DFT-r2SCAN run on tetragonal Ca2RuNbO6 [I4/m, no. 87] finished: average DOS within approximately ±0.2 eV of the Fermi level = 0.298 states/eV per atom, spin polarization near EF = -99.78 %, maximum local spin moment = 0.827 μB
DFT-r2SCAN run on gamma-zirconium monohydride, at 12 GPa finished: average DOS within approximately ±0.2 eV of the Fermi level = 0.439 states/eV per atom, mean Fermi velocity ⟨vF⟩ = 4.269 10⁵ m/s
DFT-PBEsol run on trigonal InGa2Sb2As [P3m1, no. 156], +0.5% biaxial strain in the (11-20) plane finished: average DOS within approximately ±0.2 eV of the Fermi level = 0.086 states/eV per atom, total energy per atom referenced to zero strain = 0.393 meV atom⁻¹, mean in-plane normal stress in the tension-positive convention = 0.480 GPa
DFT-r2SCAN run on LiPt4Au2Cd [Pmmm] finished: average DOS within approximately ±0.2 eV of the Fermi level = 0.414 states/eV per atom
BLYP run on tetragonal TaNbCN [P4/mmm, no. 123], -1.2% biaxial strain in the (100) plane finished: average DOS within approximately ±0.2 eV of the Fermi level = 0.442 states/eV per atom, mean Fermi velocity ⟨vF⟩ = 7.759 10⁵ m/s, total energy per atom referenced to zero strain = 5.796 meV atom⁻¹, mean in-plane normal stress in the tension-positive convention = -6.495 GPa
rSCAN run on orthorhombic Pd3Ag3Sn2 [Pmm2, no. 25] finished: average DOS within approximately ±0.2 eV of the Fermi level = 0.373 states/eV per atom
DFT-PBE run on orthorhombic ScHf2Nb [Pmm2, no. 25] finished: average DOS within approximately ±0.2 eV of the Fermi level = 0.944 states/eV per atom, mean Fermi velocity ⟨vF⟩ = 2.882 10⁵ m/s
DFT (LDA) run on orthorhombic ordered Zn0.75Cd0.25O [Cmm2, no. 35] (remark: doubtful) finished: average DOS within approximately ±0.2 eV of the Fermi level = 0.018 states/eV per atom
DFT-PBEsol run on monoclinic HfWO5 [Pm, no. 6], +3% biaxial strain in the (100) plane (remark: doubtful) finished: average DOS within approximately ±0.2 eV of the Fermi level = 0.063 states/eV per atom
DFT-PBE run on hexagonal strontium digallide [P6/mmm, no. 191] finished: average DOS within approximately ±0.2 eV of the Fermi level = 0.461 states/eV per atom, mean Fermi velocity ⟨vF⟩ = 5.199 10⁵ m/s
DFT-r2SCAN run on orthorhombic Sr4In2PN [Amm2, no. 38], -2% uniaxial strain along [100] (remark: doubtful: the average over energy may be far from the value at the Fermi level itself, and can even change the other way) finished: average DOS within approximately ±0.2 eV of the Fermi level = 0.452 states/eV per atom
DFT-PBE run on CuGaSn2O6 [R3] (remark: doubtful) finished: average DOS within approximately ±0.2 eV of the Fermi level = 0.191 states/eV per atom